formula  symmetry  system  theory  remark  result
monoclinic KH₃Cu₂S₂O₁₀  C2/m, monoclinic  neutral interstitial sulfur, 36-site supercell  LDA+U  -  total spin magnetic moment of the cell 1.972 μ_B; largest on-site spin moment 0.677 μ_B
Na2TlBiI6  R3  neutral I vacancy (site 1 of 2), 30-atom cell  MVS  -  total spin magnetic moment of the cell 1.017 μ_B; largest on-site spin moment 0.459 μ_B
3C-AlN  -  substitutional cobalt on the aluminum site, 1 out of 27  r2SCAN+rVV10  -  total spin magnetic moment of the cell 4 μ_B; largest on-site spin moment 2.715 μ_B
perovskite YGaO₃  -  substitutional zinc on the gallium site, 1 out of 8  r2SCAN  -  total spin magnetic moment of the cell 1 μ_B; largest on-site spin moment 0.183 μ_B
monoclinic ordered AlP₀.₅As₀.₅  C2, monoclinic  neutral vacant phosphorus site (site 1 of 3), 36-site supercell  mBJ  doubtful  total spin magnetic moment of the cell 0.335 μ_B; largest on-site spin moment 0.021 μ_B
MgSnO2  Ama2  N substituting for O (next to 1 Mg and 3 Sn), 1 in 16  revTPSS  -  total spin magnetic moment of the cell 1 μ_B; largest on-site spin moment 0.196 μ_B
Zn4S3Se  P63mc  Bi substituting for Se, 1 in 6  TASK  doubtful: the moment doesn't fit the electron count, so bands are partly filled on this k-mesh  total spin magnetic moment of the cell 0.750 μ_B; largest on-site spin moment 0.237 μ_B
tetragonal perovskite KMnF₃  I4/mcm, tetragonal  substitutional chromium on the manganese site, 1 out of 8  PBEsol  -  total spin magnetic moment of the cell 1 μ_B; largest on-site spin moment 4.265 μ_B
triclinic Li₂TlMnBr₆  P1̄, triclinic  neutral vacant bromine site (site 3 of 3), 30-site supercell  r2SCAN  -  total spin magnetic moment of the cell 13 μ_B; largest on-site spin moment 4.485 μ_B
kesterite-type Cu₂ZnGeTe₄  -  substitutional manganese on the germanium site, 1 out of 4  PBEsol  doubtful: the moment doesn't fit the electron count, so bands are partly filled on this k-mesh  total spin magnetic moment of the cell 3.224 μ_B; largest on-site spin moment 3.723 μ_B
orthorhombic NaCN₄H₃O  Pmma, orthorhombic  substitutional boron on the carbon site, 1 out of 4  LDA  -  total spin magnetic moment of the cell 1 μ_B; largest on-site spin moment 0.225 μ_B
rutile VO2  P42/mnm  Se substituting for O, 1 in 16  HSE06  -  total spin magnetic moment of the cell 6 μ_B; largest on-site spin moment 1.183 μ_B
Ba2LaTaO6  C2/m  P substituting for O (4-fold site), 1 in 24  PBEsol  -  total spin magnetic moment of the cell 1 μ_B; largest on-site spin moment 0.406 μ_B
orthorhombic NiSeO₃  Pnma, orthorhombic  neutral vacant selenium site, 40-site supercell  r2SCAN+rVV10  not the ground state  total spin magnetic moment of the cell 20 μ_B; largest on-site spin moment 1.814 μ_B
Li3TaO4  I-43m  Mg substituting for Li, 1 in 12  PBEsol  doubtful: the moment doesn't fit the electron count, so bands are partly filled on this k-mesh  total spin magnetic moment of the cell 0.786 μ_B; largest on-site spin moment 0.170 μ_B
trigonal SrHfV₂O₈  P3̄m1, trigonal  neutral interstitial vanadium, 36-site supercell  r2SCAN+D3(BJ)-ATM  -  total spin magnetic moment of the cell 5 μ_B; largest on-site spin moment 1.667 μ_B
tetragonal Li₂SrSiO₄  I4̄2m, tetragonal  neutral vacant strontium site, 32-site supercell  r2SCAN+D3(BJ)  -  total spin magnetic moment of the cell 2 μ_B; largest on-site spin moment 0.229 μ_B
Mn3N2  P4/mmm  O substituting for N, 1 in 16  HSE06  -  total spin magnetic moment of the cell 0.521 μ_B; largest on-site spin moment 3.940 μ_B
cubic Ba₂InSbO₆  Fm3̄m, cubic  substitutional mercury on the indium site, 1 out of 4  GAM  doubtful  total spin magnetic moment of the cell 0.920 μ_B
tetragonal Al₂SnTe  I4̄2d, tetragonal  neutral aluminum on the tellurium site, 32-site supercell  SCAN  doubtful: the moment doesn't fit the electron count, so bands are partly filled on this k-mesh  total spin magnetic moment of the cell 1.204 μ_B; largest on-site spin moment 0.065 μ_B
trigonal Pb₂Bi₂Se₅  P3̄m1, trigonal  substitutional indium on the lead site, 1 out of 8  vdW-DF-cx  doubtful  total spin magnetic moment of the cell 0.386 μ_B; largest on-site spin moment 0.085 μ_B
β-Al2TiO5  Cmcm  Mo substituting for Ti, 1 in 6  PBEsol+SOC  -  total spin magnetic moment of the cell 1.996 μ_B; largest on-site spin moment 1.507 μ_B; highest atom-resolved orbital moment mL in absolute value 0.061 μ_B
D022 VPd₃  -  substitutional molybdenum on the vanadium site, 1 out of 8  r2SCAN+D3(BJ)-ATM  doubtful  total spin magnetic moment of the cell 9.367 μ_B
triclinic K₃BiO₄  P1̄, triclinic  neutral vacant potassium site (site 1 of 3), 32-site supercell  PBEsol  -  total spin magnetic moment of the cell 1 μ_B; largest on-site spin moment 0.193 μ_B
rhombohedral Na₂MgC₂O₆  R3̄, rhombohedral  substitutional gallium on the carbon site, 1 out of 8  LDA  -  total spin magnetic moment of the cell 1 μ_B; largest on-site spin moment 0.091 μ_B
trigonal Sr₃VSi₂O₈  P3̄m1, trigonal  substitutional arsenic on the silicon site, 1 out of 6  BEEF-vdW  -  total spin magnetic moment of the cell 8 μ_B; largest on-site spin moment 2.387 μ_B
KC  I41/acd  B substituting for C, 1 in 16  N12  -  total spin magnetic moment of the cell 1 μ_B; largest on-site spin moment 0.333 μ_B
hexagonal WMoSSe₃  P6̄m2, hexagonal  substitutional antimony on the molybdenum site, 1 out of 6  r2SCAN  doubtful  total spin magnetic moment of the cell 0.360 μ_B; largest on-site spin moment 0.147 μ_B
cubic NpO₂  Fm3̄m, cubic  substitutional yttrium on the neptunium site, 1 out of 8  B3PW91  -  total spin magnetic moment of the cell 20 μ_B; largest on-site spin moment 2.945 μ_B
wurtzite CdSe  P6₃mc, hexagonal  substitutional vanadium on the cadmium site, 1 out of 18  HSE06  -  total spin magnetic moment of the cell 3 μ_B; largest on-site spin moment 2.054 μ_B
rhombohedral SnS₂  R3̄m, rhombohedral  substitutional yttrium on the tin site (site 1 of 2), 1 out of 12  PBEsol  doubtful  total spin magnetic moment of the cell 0.000 μ_B; largest on-site spin moment 0.000 μ_B
monoclinic Zn₃Ta₂O₈  C2/c, monoclinic  substitutional scandium on the zinc site (site 2 of 2), 1 out of 6  LDA  -  total spin magnetic moment of the cell 0.958 μ_B; largest on-site spin moment 0.323 μ_B